Simulation summary

Formula; Symmetry; Case; Functional; Result
Cd4SSe3; R3m; +2% equibiaxial strain in (0001); Stillinger-Weber (force field); "energy relative to the unstrained cell 7.754 meV/atom; mean in-plane stress, positive in tension 2.247 GPa"
Ca2SF2; P-3m1; [0001], [1-100] shear strain component = +4.5%; PET-OMat-S (machine-learned potential); "energy relative to the unstrained cell 4.991 meV/atom; shear stress 1.975 GPa"
CsCl2; I4/mmm; -1% axial strain in the [100] direction; r2SCAN; "energy relative to the unstrained cell 0.137 meV/atom; uniaxial stress, positive in tension -0.108 GPa"
CaYPt2; P4/mmm; -1.5% axial strain in the [001] direction; PET-OMat-S (machine-learned potential); "energy relative to the unstrained cell 1.131 meV/atom; uniaxial stress, positive in tension -1.099 GPa"
Si7C; Pmm2; -1.2% axial strain in the [010] direction; Tersoff (force field); "energy relative to the unstrained cell 1.278 meV/atom; uniaxial stress, positive in tension -1.992 GPa"
CaSc2ZrO6; R3; [11-20], [0001] shear strain component = +3.6%; r2SCAN; "energy relative to the unstrained cell 3.778 meV/atom; shear stress 2.685 GPa"
SrNbNO2; P4mm; [100], [001] shear strain component = +1.5%; PET-OMAD-S (machine-learned potential); "energy relative to the unstrained cell 0.742 meV/atom; shear stress 1.070 GPa"
antifluorite potassium telluride; -; +1.5% axial strain in the [001] direction; PET-MAD-S 1.6 (machine-learned potential); "energy relative to the unstrained cell 0.616 meV/atom; uniaxial stress, positive in tension 0.300 GPa"
gallium arsenide; P42/mnm; (001) biaxial strain, ε_∥ = +3.6%, ε_⊥ = 0; r2SCAN; "energy relative to the unstrained cell 27.50 meV/atom; mean in-plane stress, positive in tension 4.734 GPa"
cubic aluminum nitride; F-43m; -3% equibiaxial strain in (001); WC; "energy relative to the unstrained cell 18.34 meV/atom; mean in-plane stress, positive in tension -9.377 GPa"
Ga2TaAsO8; Cmmm; -3.6% equibiaxial strain in (010); r2SCAN+D3(BJ)-ATM+SOC; "energy relative to the unstrained cell 58.53 meV/atom; mean in-plane stress, positive in tension -27.59 GPa"
InGa2Al3As4Sb2; Cm; +1.5% axial strain in the [100] direction; r2SCAN; "energy relative to the unstrained cell 1.713 meV/atom; uniaxial stress, positive in tension 1.421 GPa"
Cd3ZnO4; P-43m; -1% equibiaxial strain in (110); r2SCAN+D3(BJ)-ATM; "energy relative to the unstrained cell 1.102 meV/atom; mean in-plane stress, positive in tension -1.157 GPa"
BeZnTe2; Pmn21; +2.4% axial strain in the [001] direction; r2SCAN; "energy relative to the unstrained cell 2.773 meV/atom; uniaxial stress, positive in tension 1.482 GPa"
In5GaSe3S3; P3m1; +2.25% biaxial strain in the (0001) plane; PET-OMAD-S+D3(BJ) (machine-learned potential); "energy relative to the unstrained cell 7.081 meV/atom; mean in-plane stress, positive in tension 1.932 GPa"
AlB4N5; I-4m2; -2.25% equibiaxial strain in (001); PET-OMAD-S (machine-learned potential); "energy relative to the unstrained cell 14.93 meV/atom; mean in-plane stress, positive in tension -16.63 GPa"